According to optB88-vdW, a film with its surfaces parallel to the (001) planes of TlCO2H (thickness ≈ 9 Å) has a calculated band gap Eg of 2.94 eV. At the HSE06 level, a neutral thallium vacancy (site 2 of 2) in RbTl2InBr4 in P2/m, monoclinic (32-atom supercell, referenced to the pure elements) (remark: doubtful: it includes the strain energy of another functional's geometry) shows a formation energy E_f of 1.71 eV. According to Stillinger-Weber (force field), Cd3ZnHgSeTe4 in Pm, monoclinic has a mean atomic volume of 31.4 Å3/atom. At the GGA-PBEsol level, a neutral barium vacancy (7-fold site) in Ba2CdSb2 in Cmc21, orthorhombic (30 atoms/cell) shows a calculated largest gap near EF of 0.513 eV and a calculated ε(lowest unoccupied) − ε(highest occupied) of 0.000 eV.